Computed values

Task: estimate the r2SCAN+rVV10 result for Sc substituting for Mo (site 4 of 5) in a sheet of Mo5Se8Te2 (10% Sc-doped) (remark: doubtful).
Answer: net magnetic moment of the simulation cell (spin only) 0.345 μ_B and largest atomic spin magnetic moment 0.544 μ_B

Task: estimate the vdW-DF2 result for Pd substituting for Ga in ZnGa2O4 (I41/amd) (1 in 8).
Answer: net magnetic moment of the simulation cell (spin only) 0.964 μ_B and largest atomic spin magnetic moment 0.548 μ_B

Task: estimate the PBEsol+D3 result for Sb substituting for Te in Ba2SeTe (R-3m, #166) (1-in-7 replacement).
Answer: net magnetic moment of the simulation cell (spin only) 1 μ_B and largest atomic spin magnetic moment 0.561 μ_B

Q: What does rVV10 give for In substituting for Cd in Cd2SnBr6 (C2/m, #12) (1-in-8 replacement)?
A: The net magnetic moment of the simulation cell (spin only) is 1 μ_B and the largest atomic spin magnetic moment is 0.334 μ_B.

Task: estimate the r2SCAN result for Mn substituting for Si (site 2 of 3) in Ge5Si3 (Pm, #6) (1-in-24 replacement) (remark: doubtful: the moment doesn't fit the electron count, so bands are partly filled on this k-mesh).
Answer: net magnetic moment of the simulation cell (spin only) 3.5 μ_B and largest atomic spin magnetic moment 3.819 μ_B

Q: What does PBEsol+SOC give for Ta substituting for Al in rhombohedral lanthanum aluminium oxide (R-3c, #167) (1-in-8 replacement)?
A: The net magnetic moment of the simulation cell (spin only) is 1.944 μ_B and the maximum on-site orbital magnetic moment (absolute value) is 0.356 μ_B.

Task: estimate the PBEsol result for Rb substituting for Ra in Ra2ZrSnO6 (Fm-3m, #225) (1-in-8 replacement) (remark: doubtful).
Answer: net magnetic moment of the simulation cell (spin only) 1 μ_B

Task: estimate the SCAN+rVV10 result for Co substituting for Cr in MgMnCr4Se8 (I-4m2, #119) (1-in-8 replacement).
Answer: net magnetic moment of the simulation cell (spin only) 31 μ_B and largest atomic spin magnetic moment 4.337 μ_B

Q: What does PBEsol give for Ru substituting for Cu in 3R β-CuCNS (R3m, #160) (1-in-8 replacement)?
A: The net magnetic moment of the simulation cell (spin only) is 3 μ_B and the largest atomic spin magnetic moment is 1.360 μ_B.

Q: What does PBEsol give for N substituting for O (site 1 of 3) in FeSeO4 (ferrous selenate) (Pmn21, #31) (3.12% N-doped) (remark: not the ground state)?
A: The net magnetic moment of the simulation cell (spin only) is 33 μ_B and the largest atomic spin magnetic moment is 3.536 μ_B.

Q: What does PBEsol give for vanadium substituting for Cu in Cu2HgSiS4 (Pmn21, #31) (1-in-8 replacement)?
A: The net magnetic moment of the simulation cell (spin only) is 2.019 μ_B and the largest atomic spin magnetic moment is 1.882 μ_B.

Task: estimate the r2SCAN+D3(BJ) result for a neutral Al-on-As antisite (site 1 of 3) in Ga4Al2P3As3 (Pm) (24-atom cell) (remark: doubtful).
Answer: net magnetic moment of the simulation cell (spin only) 0.228 μ_B and largest atomic spin magnetic moment 0.040 μ_B

Q: What does WC give for neutral interstitial Li in SrPbTi2O6 (P-1, #2) (40-atom supercell) (remark: doubtful)?
A: The net magnetic moment of the simulation cell (spin only) is 0.085 μ_B and the largest atomic spin magnetic moment is 0.013 μ_B.

Q: What does r2SCAN give for a neutral Fe vacancy in FeVO4 (Imma) (24-atom cell)?
A: The net magnetic moment of the simulation cell (spin only) is 2 μ_B and the largest atomic spin magnetic moment is 3.891 μ_B.

Task: estimate the PBEsol result for Ge substituting for Nb in fergusonite lanthanum orthoniobate (C2/c, #15) (1-in-4 replacement).
Answer: net magnetic moment of the simulation cell (spin only) 1 μ_B and largest atomic spin magnetic moment 0.127 μ_B

Task: estimate the SCAN result for a neutral Si-site vacancy (next to 5 Fe and 3 Mn) in MnFeSi (P3m1, #156) (36-atom supercell) (remark: not the ground state; doubtful: the moment doesn't fit the electron count, so bands are partly filled on this k-mesh).
Answer: net magnetic moment of the simulation cell (spin only) 28.62 μ_B and largest atomic spin magnetic moment 3.266 μ_B

Task: estimate the r2SCAN+D3(BJ)-ATM result for Bi substituting for Te (next to 2 Sb and 1 Y) in K2YSbTe4 (P2/m, #10) (1-in-16 replacement).
Answer: net magnetic moment of the simulation cell (spin only) 1 μ_B and largest atomic spin magnetic moment 0.185 μ_B

Q: What does DD-RSH-CAM give for As substituting for Se (site 1 of 2) in Ga2SeS (Pmn21) (1 in 8) (remark: doubtful)?
A: The net magnetic moment of the simulation cell (spin only) is 0.500 μ_B and the largest atomic spin magnetic moment is 0.135 μ_B.

Task: estimate the r2SCAN result for a neutral Cr-site vacancy in trirutile Cr2WO6 (36-atom supercell) (remark: not the ground state).
Answer: net magnetic moment of the simulation cell (spin only) 18 μ_B and largest atomic spin magnetic moment 2.453 μ_B

Q: What does LDA give for Mo substituting for P in PH4I (P4/nmm, #129) (1-in-8 replacement)?
A: The net magnetic moment of the simulation cell (spin only) is 1 μ_B and the largest atomic spin magnetic moment is 1.079 μ_B.

Q: What does PBEsol give for Se substituting for vanadium in scheelite scandium orthovanadate (1-in-8 replacement)?
A: The net magnetic moment of the simulation cell (spin only) is 1 μ_B and the largest atomic spin magnetic moment is 0.164 μ_B.

Task: estimate the HISS result for a neutral S-site vacancy (next to 1 Cr, 1 Mg and 2 Mn) in Mg2CrMn3S8 (R-3m, #166) (28-atom supercell).
Answer: net magnetic moment of the simulation cell (spin only) 24 μ_B and largest atomic spin magnetic moment 4.165 μ_B

Q: What does r2SCAN give for Ru substituting for Ta in rhombohedral double perovskite Ba2BiTaO6 (1-in-4 replacement)?
A: The net magnetic moment of the simulation cell (spin only) is 3 μ_B and the largest atomic spin magnetic moment is 1.841 μ_B.

Q: What does PBEsol give for Sb substituting for Sn in SnZrCl6 (R-3, #148) (1-in-4 replacement) (remark: doubtful: the moment doesn't fit the electron count, so bands are partly filled on this k-mesh)?
A: The net magnetic moment of the simulation cell (spin only) is 0.752 μ_B and the largest atomic spin magnetic moment is 0.160 μ_B.